First-principles data

Crystal; Space group; Case; Method; Remark; Result
KScIn2Br6; R3; -; PBEsol; -; bulk modulus K 14 GPa
Pd4AuSn; C2/m; -; r2SCAN+SOC; -; computed bandgap energy 0.0 eV
CrB-type nickel monoboride; -; +2.25% shear strain between [100] and [010]; HSE06; -; lowest zone-centre optic mode frequency (negative when imaginary) 201.4 cm^-1
Ca3PbS4; P4/mmm; at 8 GPa; PBEsol; doubtful: two programs disagree under PBEsol; "average high-frequency dielectric constant 9.319; n_avg (long-wavelength limit, mean over directions) 3.053"